Simulation summary

Compound, Symmetry, Theory, Remark, Result
Sr2Pd3Sb, R-3m, DFT-r2SCAN, -, stiffness matrix element C11 123 GPa; stiffness matrix element C12 46.6 GPa; stiffness matrix element C13 60.8 GPa; stiffness matrix element C33 134 GPa; stiffness matrix element C44 18.1 GPa; stiffness matrix element C14 1.1 GPa
LaP7, P21/c, DFT-r2SCAN, -, stiffness matrix element C44 41.9 GPa; stiffness matrix element C55 45.7 GPa; stiffness matrix element C66 43.0 GPa; stiffness matrix element C15 3.0 GPa; stiffness matrix element C25 -5.3 GPa; stiffness matrix element C35 1.2 GPa
Sr7Au5, C2/m, DFT-r2SCAN, -, stiffness matrix element C11 44.9 GPa; stiffness matrix element C12 25.1 GPa; stiffness matrix element C13 21.5 GPa; stiffness matrix element C22 44.2 GPa; stiffness matrix element C23 19.4 GPa; stiffness matrix element C33 49.5 GPa
Mg3NiPt2In3, P-62m, DFT-r2SCAN, -, stiffness matrix element C11 163 GPa; stiffness matrix element C12 88.6 GPa; stiffness matrix element C13 79.6 GPa; stiffness matrix element C33 90.0 GPa; stiffness matrix element C44 52.6 GPa
CuCoSe4, P2_1/c, DFT-r2SCAN, -, stiffness matrix element C11 118 GPa; stiffness matrix element C12 56.1 GPa; stiffness matrix element C13 56.7 GPa; stiffness matrix element C22 146 GPa; stiffness matrix element C23 54.9 GPa; stiffness matrix element C33 147 GPa
Ba2Ag5BiS6, C2/m, DFT-r2SCAN, -, stiffness matrix element C44 13.1 GPa; stiffness matrix element C55 21.9 GPa; stiffness matrix element C66 27.8 GPa; stiffness matrix element C15 6.4 GPa; stiffness matrix element C25 -2.1 GPa; stiffness matrix element C35 13.9 GPa
SrCaAu10, Pmmm, DFT-r2SCAN, -, stiffness matrix element C11 179 GPa; stiffness matrix element C12 89.0 GPa; stiffness matrix element C13 85.2 GPa; stiffness matrix element C22 143 GPa; stiffness matrix element C23 80.0 GPa; stiffness matrix element C33 144 GPa
C10H10BrNS, P-1, r2SCAN+rVV10, -, stiffness matrix element C45 1.0 GPa; stiffness matrix element C46 0.6 GPa; stiffness matrix element C56 -0.3 GPa
C12H18Mn3N4O18, P-1, r2SCAN+U+rVV10, -, stiffness matrix element C11 39.5 GPa; stiffness matrix element C12 26.4 GPa; stiffness matrix element C13 30.7 GPa; stiffness matrix element C22 62.4 GPa; stiffness matrix element C23 30.6 GPa; stiffness matrix element C33 97.2 GPa
Cd3BeTe4, I-42m, r2SCAN+rVV10, -, stiffness matrix element C11 62.5 GPa; stiffness matrix element C12 38.8 GPa; stiffness matrix element C13 38.9 GPa; stiffness matrix element C33 60.8 GPa; stiffness matrix element C44 24.2 GPa; stiffness matrix element C66 24.8 GPa
CaGa2O4, Pna21, DFT-r2SCAN, -, stiffness matrix element C11 176 GPa; stiffness matrix element C12 61.2 GPa; stiffness matrix element C13 78.2 GPa; stiffness matrix element C22 121 GPa; stiffness matrix element C23 37.3 GPa; stiffness matrix element C33 167 GPa
Mn(PO4)F, P-1, r2SCAN+U, -, stiffness matrix element C24 -31.7 GPa; stiffness matrix element C25 -5.6 GPa; stiffness matrix element C26 18.1 GPa; stiffness matrix element C34 -0.4 GPa; stiffness matrix element C35 16.4 GPa; stiffness matrix element C36 10.4 GPa
SrIn4Ga2, Cmmm, DFT-r2SCAN, elastically unstable, stiffness matrix element C11 52.5 GPa; stiffness matrix element C12 38.4 GPa; stiffness matrix element C13 40.5 GPa; stiffness matrix element C22 63.6 GPa; stiffness matrix element C23 42.5 GPa; stiffness matrix element C33 42.5 GPa
Ba2Ti6O11N2, Cm, DFT-r2SCAN, -, stiffness matrix element C44 87.1 GPa; stiffness matrix element C55 52.5 GPa; stiffness matrix element C66 84.3 GPa; stiffness matrix element C15 5.8 GPa; stiffness matrix element C25 2.6 GPa; stiffness matrix element C35 13.1 GPa
Zr5BBi3, P6_3/mcm, DFT-r2SCAN, -, stiffness matrix element C11 196 GPa; stiffness matrix element C12 70.3 GPa; stiffness matrix element C13 59.3 GPa; stiffness matrix element C33 201 GPa; stiffness matrix element C44 60.9 GPa
Zr3SnS, Pnma, DFT-r2SCAN, -, stiffness matrix element C11 165 GPa; stiffness matrix element C12 103 GPa; stiffness matrix element C13 81.8 GPa; stiffness matrix element C22 178 GPa; stiffness matrix element C23 92.6 GPa; stiffness matrix element C33 213 GPa
Cr2ZrSe4, C2/m, DFT-r2SCAN, -, stiffness matrix element C11 150 GPa; stiffness matrix element C12 44.2 GPa; stiffness matrix element C13 37.7 GPa; stiffness matrix element C22 119 GPa; stiffness matrix element C23 42.1 GPa; stiffness matrix element C33 110 GPa
SrAu4Sb, F-43m, DFT-r2SCAN, -, stiffness matrix element C11 120 GPa; stiffness matrix element C12 82.7 GPa; stiffness matrix element C44 20.9 GPa
Cu2ZnGaS4, I-42m, DFT-r2SCAN, -, stiffness matrix element C11 107 GPa; stiffness matrix element C12 73.2 GPa; stiffness matrix element C13 70.7 GPa; stiffness matrix element C33 112 GPa; stiffness matrix element C44 46.5 GPa; stiffness matrix element C66 38.0 GPa
Ag3PdF8, R-3m, DFT-r2SCAN, -, stiffness matrix element C11 113 GPa; stiffness matrix element C12 75.3 GPa; stiffness matrix element C13 43.4 GPa; stiffness matrix element C33 95.9 GPa; stiffness matrix element C44 11.3 GPa; stiffness matrix element C14 5.0 GPa
Mg4SnN4, P-1, DFT-r2SCAN, -, stiffness matrix element C24 2.8 GPa; stiffness matrix element C25 -1.5 GPa; stiffness matrix element C26 -15.6 GPa; stiffness matrix element C34 4.1 GPa; stiffness matrix element C35 -3.2 GPa; stiffness matrix element C36 21.4 GPa
MnNb3S6, P6_322, DFT-r2SCAN, -, stiffness matrix element C11 199 GPa; stiffness matrix element C12 56.9 GPa; stiffness matrix element C13 28.4 GPa; stiffness matrix element C33 99.8 GPa; stiffness matrix element C44 37.3 GPa
Ba2Al3Si2, C2/m, DFT-r2SCAN, -, stiffness matrix element C11 82.7 GPa; stiffness matrix element C12 26.2 GPa; stiffness matrix element C13 22.3 GPa; stiffness matrix element C22 106 GPa; stiffness matrix element C23 17.3 GPa; stiffness matrix element C33 112 GPa
Sc3In2Se6, C2/m, r2SCAN+rVV10, -, stiffness matrix element C46 8.9 GPa